Calculated properties

InGa$_2$Al$_2$Sb$_5$ in Cm, #8 by PET-OMat-S (machine-learned potential) -> elastic Debye temperature θ$_D$ 237.2 K
TaV4 in I4/m by PBEsol -> elastic Debye temperature θ$_D$ 272.1 K
AgPt$_2$Si in C2/m, #12 by PBEsol -> elastic Debye temperature θ$_D$ 217.2 K
Mg$_2$AgZn$_2$Hg in C2/m, #12 by PET-MAD-S 1.6 (machine-learned potential) -> elastic Debye temperature θ$_D$ 247.2 K
MgCrO$_4$ in P2$_1$/c, #14 by PBEsol -> elastic Debye temperature θ$_D$ 202.5 K
Y$_4$BiP$_2$Se in P2/m, #10 by PBEsol -> elastic Debye temperature θ$_D$ 329.6 K
SrGa$_2$Al$_4$ in Cmmm, #65 by PBEsol -> elastic Debye temperature θ$_D$ 257.1 K
Hf$_4$NbVC$_6$ in C2/m, #12 by PBEsol -> elastic Debye temperature θ$_D$ 614.2 K